| crystal | case | theory | remark | result |
|---|---|---|---|---|
| am-SiO2 with a surface OH concentration of 4.1 per nm² | C atom (in C2H5; bonded to 3 H and C) of reacted AlEt3 (split into C4H10Al (on O) and C2H5 (on Si)), coverage 0.69 × 10¹⁴ cm⁻² | PBEsol ΔSCF on r²SCAN+rVV10 geometries | its lab check passed, but had no case like this; one small patch, and a learned potential made the glass; the surface is metastable, as it has a lower form; other products may be lower | E_B(C 1s) (adsorbate-free surface E_vac = 0, calibrated to one experimental line) 289.72 eV |
| clean NiAl(110) | C atom (bonded to 3 H and N; one of 6 alike) of intact adsorbed SiH(NMe2)3, coverage 1.08 × 10¹⁴ cm⁻² | PBEsol ΔSCF on r²SCAN+rVV10 geometries | its lab check passed, but had no case like this; at best metastable, as a reacted form is lower; the hole is probably overscreened in this small cell | C 1s core-level binding energy (CLBE, Fermi-level reference, aligned to one measured peak) 286.15 eV |
| clean GaAs(110) | C atom (bonded to H, N and C; one of 2 alike) of intact adsorbed pyridine, coverage 0.74 × 10¹⁴ cm⁻² | r²SCAN ΔSCF on r²SCAN+rVV10 geometries | its lab check passed, but had no case like this; less sure, as electrons probably drifted into a level that the hole pulls down | E_B(C 1s) (adsorbate-free surface E_vac = 0, calibrated to one experimental line) 290.96 eV |
| hydroxylated α-Al2O3(0001) slab carrying 15.3 bridging OH groups per square nanometer of surface | C atom (bonded to 3 H and Al; one of 3 alike) of intact adsorbed AlMe3, coverage 0.73 × 10¹⁴ cm⁻² | r²SCAN ΔSCF on r²SCAN+rVV10 geometries | its lab check passed, but had no case like this | E_B(C 1s) (adsorbate-free surface E_vac = 0, calibrated to one experimental line) 287.64 eV |
| am-InGaZnO4 with a surface OH concentration of 6.9 per nm² | C atom (bonded to 3 H and Zn; one of 2 alike) of intact adsorbed ZnMe2, coverage 0.86 × 10¹⁴ cm⁻² | PBEsol ΔSCF on r²SCAN+rVV10 geometries | its lab check passed, but had no case like this; one small patch, and a learned potential made the glass; the surface is metastable, as it has a lower form | E_B(C 1s) (adsorbate-free surface E_vac = 0, calibrated to one experimental line) 288.10 eV |
| 0.25 ML O(hcp)/Ru(0001)-(2×2) | C atom (in CH3; bonded to 3 H, and to Ru of the surface) of reacted HfCp2Me2 (split into C11H13Hf (on O) and CH3 (on Ru)), coverage 0.99 × 10¹⁴ cm⁻² | RPBE ΔSCF on r²SCAN+rVV10 geometries | its lab check passed, but had no case like this; other products may be lower | C 1s core-level binding energy (CLBE, Fermi-level reference, aligned to one measured peak) 282.68 eV |
| fluorinated m-HfO2(-111) at a coverage of 18.3 F atoms nm⁻² | C atom (bonded to 3 H and Si; one of 3 alike) of intact adsorbed SiMe3(NMe2), coverage 0.76 × 10¹⁴ cm⁻² | HSE06 ΔSCF on r²SCAN+rVV10 geometries | its lab check passed, but had no case like this; the surface is metastable, as it has a lower form; a bond of the surface opens | E_B(C 1s) (adsorbate-free surface E_vac = 0, calibrated to one experimental line) 291.37 eV |
| bare NiSi(010), in the setting Pnma, whose b is the shortest axis | C atom (in C5MoO5; bonded to O and Mo; one of 5 alike) of reacted Mo(CO)6 (split into C5MoO5 (on Ni and Si) and CO (on Ni)), coverage 0.89 per nm² | RPBE ΔSCF on r²SCAN+rVV10 geometries | its lab check passed, but had no case like this; the thin slab distorts; the surface is metastable, as it has a lower form; other products may be lower | C 1s core-level binding energy (CLBE, Fermi-level reference, aligned to one measured peak) 285.99 eV |